Crystal & Symmetry & Case & Functional & Remark & 1D anharmonic fundamental frequency along this mode [cm⁻¹] & Anharmonic first-overtone frequency [cm⁻¹] & Anharmonic fundamental wavenumber with deuterium substituted for hydrogen [cm⁻¹] & Anharmonicity-corrected H/D isotopic wavenumber ratio & Percentage change in wavenumber from harmonic to anharmonic [%] \\
\hline
cubic diamond (C) & - & H–vacancy complex (H$_\text{i}$–V$_\text{C}$), charge -1, C3v symmetry, local vibrational mode: the highest of 2, mainly a stretch of C-H & r2SCAN & - & 2861 & 5489 & 2147 & 1.332 & -6.9 \\
quartz (SiO$_{2}$) & P3$_{2}$21 & H–Al complex (H$_\text{i}$–Al$_\text{Si}$), charge 0, C1 symmetry, local vibrational mode: the only one, mainly a stretch of O-H & r2SCAN & - & 3316 & 6417 & 2456 & 1.351 & -5.7 \\
wurtzite GaN & P63mc & interstitial F next to interstitial H, charge 0, Cs symmetry, local vibrational mode: the highest of 8, mainly a stretch of N-H & r2SCAN & - & 3417 & 6698 & 2516 & 1.358 & -3.9 \\
zircon-type HfSiO$_{4}$ & - & H–F complex (H$_\text{i}$–F$_\text{O}$), charge 0, C1 symmetry, local vibrational mode: the highest of 4, mainly a stretch of Si-H & r2SCAN & - & 2297 & 4535 & 1663 & 1.381 & -2.5 \\
rutile TiO$_{2}$ & - & H–H complex (H$_\text{i}$–H$_\text{i}$), charge +2, C1 symmetry, local vibrational mode: the highest of 4, mainly a stretch of O-H & r2SCAN & the perfect host has unstable modes in r2SCAN; the neighbours' giving way would lower it by roughly 1% & 3301 & 6369 & 2446 & 1.350 & -6.0 \\
m-HfO$_{2}$ & - & H–F complex (H$_\text{i}$–F$_\text{i}$), charge 0, C1 symmetry, local vibrational mode: the highest of 2, mainly a stretch of O-H & r2SCAN & the neighbours' giving way would lower it by roughly 2% & 3405 & 6610 & 2516 & 1.354 & -5.4 \\
h-BN & P63/mmc & Si on B's site next to interstitial H, at the measured lattice, charge 0, C3v symmetry, local vibrational mode: the only one, mainly a stretch of Si-H & r2SCAN & - & 2490 & 4938 & 1795 & 1.387 & -1.8 \\
diamond cubic Si & Fd-3m & vacancy of Si next to interstitial H, charge +1, C3v symmetry, local vibrational mode: the highest of 2, mainly a stretch of Si-H & r2SCAN & - & 2111 & 4133 & 1535 & 1.376 & -3.9 \\
wurtzite ZnO & P63mc & Mg on Zn's site next to interstitial H, charge +1, Cs symmetry, local vibrational mode: the highest of 7 found about its light atoms, mainly a stretch of O-H & r2SCAN & - & 3510 & 6833 & 2589 & 1.356 & -4.9 \\
monoclinic Ga$_{2}$O$_{3}$ & - & H–Ge complex (H$_\text{i}$–Ge$_\text{Ga}$), charge 0, at a 4-fold site of Ga, C1 symmetry, local vibrational mode: the highest of 3, mainly a stretch of Ge-H & r2SCAN & the neighbours' giving way would lower it by roughly 2% & 1954 & 3862 & 1402 & 1.393 & -2.4 \\